DFT results

Ga dangling bond with three N back-bonds and added SH near the SiO2 interface on the polar faces of GaN, depth 0.7 Å in the GaN, Ga-polar (0001) face against SiO2, interface 1 by HSE06 (remark: one site in one model; a lower structure may be missing; the passivant also bonds to other atoms; a nearby site is lower; a lower state of another sort isn't counted; its depth differs with its charge; this method missed its lab check) -> thermodynamic charge transition level ε(+2/0) referenced to the GaN valence band maximum 1.08 eV
polar o-HfO2 with 6.25% of the cations replaced by Sc and 1.56% of the O sites left vacant as compensation, +1% biaxial strain relative to the polar phase's (001) plane, lowest-energy orientation for this phase, one Hf30Sc2O63 SQS cell by r2SCAN (remark: not checked against measurements) -> energy referenced to the polar Pca21 film -5.8 meV per formula unit
non-crystalline In2O3, In atom (with a share of the trapped electrons; neighbours O at 2.16, 2.19, 2.24, 2.28 and 2.30 Å; nearest metal In at 3.06 Å; 2.09 Å from the defect) at an O vacancy with one H 2.8 Å away (charge -1; as H on metal; the missing O was bonded to 4 In; the metals nearest to the vacant site are In at 1.8 Å, In at 2.1 Å, In at 2.1 Å, In at 2.6 Å and In at 3.7 Å) by HSE06 on r2SCAN geometries (remark: such values missed their lab check, which had only other elements; a learned potential made the glass; it may ionize in a larger cell; metals trap two of the electrons, and in HSE06 such forms are almost never as stable as charge +1) -> indium-115 quadrupolar coupling C_Q 151 MHz, electric-field-gradient (EFG) asymmetry η 0.58
a single Pd adatom on bare ZrN(100) by RPBE (remark: the same calculation in r2SCAN+rVV10 missed its lab check on barriers; the program warned about an electronic state) -> lowest-barrier direction's hop activation energy 0.064 eV
V_O near the Al2O3/4H-SiC(0001) interface, 2.9 Å into the amorphous Al2O3 from interface 1, the Si face, (0001), of 4H-SiC against Al2O3, total charge +1, reaction: H in the O vacancy → the vacancy + H on a nearby anion by HISS + transition-state theory with a kT/h prefactor (remark: one path at one site in one model; not checked against measurements) -> log10 of the ZPE-corrected forward rate constant in s⁻¹ at 125 °C -17.2, log10 of the ZPE-corrected forward rate constant in s⁻¹ at 400 °C -4.7, decadic logarithm of the ZPVE-corrected rate constant of the reverse reaction in s⁻¹ at 125 °C -1.0, decadic logarithm of the ZPVE-corrected rate constant of the reverse reaction in s⁻¹ at 400 °C 4.9
gas-phase oxidative addition of CH3CH2I to Mo(C6H6)(CO)2 to form Mo(C2H5)(C6H6)I(CO)2 by ωB97X-D3(BJ) (remark: the path may end in a higher isomer of the product) -> Mo Hirshfeld charge (product) 0.32 e
initially bare Au(100), after adsorbing 3.0 Cl per nm², reaction HCl(g) → Cl(surface) + 1/2 H2(g), 1.34 nm² cell by r2SCAN+rVV10 (remark: this method missed its lab check) -> average ΔE of reaction over the coverage range from zero to the present coverage -0.64 eV
OH/H-terminated Ge(100)-(2×1) (one of each per dimer, all OH on the same side of the dimer row), Cl atom (in Cl5Si2; bonded to Si; one of 5 alike) of the adsorbed product of the step O-H* + Si2Cl6 → O-Si(SiCl3)Cl2* + HCl (SiCl3 = trichlorosilyl), surface coverage 0.78 nm⁻² by r2SCAN on r2SCAN+rVV10 geometries (remark: the product may have lower forms) -> Bader effective charge of chlorine in the ground state -0.73 e, final-state Bader charge of Cl, including the core-hole charge 0.03 e, Bader electron gain ΔN of the adsorbate in response to core ionization (overestimates the transferred charge) 0.11, peak-to-peak variation of the initial-state chlorine 2p3/2 shift among like atoms 0.15 eV